Simulation summary

Compound, Symmetry, Case, Method, Remark, Result
the aqueous cleavage of the Ge-O bond of GeF3-OSi(OH)3 (a cluster model of a silicate of Ge) by HCl, -, "3 further explicit waters, etchant at 1 mol/L, its parts already together, associative path", r2SCAN-D4/SMD//B3LYP-D4, this method missed its lab check; the change with temperature is unreliable, log10 of the Eyring rate constant per bond (s⁻¹) at 80 °C and 1 M preassociated etchant 8.5
wurtzite BeO, P63mc, interstitial Pd, r2SCAN with HSE06 band edges, a lower state may be missing; less sure for a partly filled d or f shell; an unsure finite-size correction; the host's gap may be too narrow, (3+/4+) CTL above the VBM 1.16 eV; (3+/4+) CTL below the CBM 8.41 eV; (2+/3+) CTL above the VBM 1.64 eV; (2+/3+) CTL below the CBM 7.92 eV; (+/2+) CTL above the VBM 2.80 eV; (+/2+) CTL below the CBM 6.76 eV
an extra Pt atom in amorphous Ru80P20, -, "relaxed from the largest voids, mean over sites", RPBE on r2SCAN geometries, not checked against measurements; a learned potential made the glass, "solution energy relative to bulk Pt 0.82 eV; E_sol at the saddle point of the easiest hop, referenced to bulk Pt 2.02 eV"
reaction SiH3N(CH3)2* → SiH2N(CH3)2* + H* on Si-terminated NiSi2(111) precovered with 7.8 CO per nm², -, 1.15 nm² cell, harmonic transition-state theory on optB88-vdW//rev-vdW-DF2, "the same calculation in rev-vdW-DF2 missed its lab check on clean surfaces' barriers; the surface itself rearranges; an adsorbed state may be short-lived; the layer has a lower arrangement that the search missed; the layer is metastable; may be too fast, as any rise to the separated fragments isn't counted", log10 of the forward rate constant in s⁻¹ at 200 °C 4.2; log10 of the forward rate constant in s⁻¹ at 300 °C 5.7; log10 of the forward rate constant in s⁻¹ at 400 °C 6.7
amorphous In-Zn oxide (In:Zn = 5:1), -, "O atom (bonded to 4 In; 3.57 Å from the defect) at two interstitial H from a split H2 (charge 0; as one H on metal and a hydroxyl; the metals nearest to either H are In at 1.8 Å, Zn at 2.3 Å, Zn at 2.4 Å, In at 2.8 Å and In at 2.8 Å)", HSE06 on r2SCAN geometries, such values missed their lab check; a learned potential made the glass, C_Q(¹⁷O) 3.57 MHz
SrTiO3 glass, -, "reaction Ti-O + H2 → Ti-H + H-O of one molecule with one Ti-O bond, at one 1.8 Å bond picked as typical, with the attacked Ti bonded to 4 O, and the leaving O to 1 Ti and 4 Sr at angles of 83°, 86°, 106° and 120° to the bond, at the transition state", r2SCAN+rVV10, a learned potential made the glass; other bonds change too; reducing the cations instead may be far more favourable; the attacked bond doesn't fully break, imaginary normal-mode frequency with the remainder of the glass matrix immobilized 870 cm-1; Ti···O separation of the attacked centre and the leaving atom 1.94 Å; separation between the Ti under attack and the incoming molecule's attacking H 2.18 Å; H–H separation between the attacking and transferring atoms of the molecule 1.08 Å; distance between the leaving-group oxygen and the transferring hydrogen 1.18 Å
zinc blende indium phosphide, "F-43m, #216", "phosphorus self-interstitial, net spin 1 μB at charge 0 and 0 μB at charge -1", r²SCAN, one charge would lose its carrier to a band; this method missed its lab check, acceptor ionization energy (-/0) 1.06 eV; (-/0) CTL below the CBM -0.03 eV
V_N near the Al2O3/Al0.25Ga0.75N(0001) interface, -, "3.5 Å into the Al0.25Ga0.75N from interface 2, the N face, (000-1), of Al0.25Ga0.75N against Al2O3, at a site bonded to 4 Ga", HSE, one site in one model; this method missed its lab check, "+1/-1 trap level above the Al0.25Ga0.75N valence band edge 3.34 eV; E_C − E_t (+1/-1, Al0.25Ga0.75N) 0.38 eV; (+1/-1) charge transition level above the VBM of amorphous Al2O3 4.38 eV; CTL (+1/-1) depth below the a-Al2O3 CBM 1.06 eV"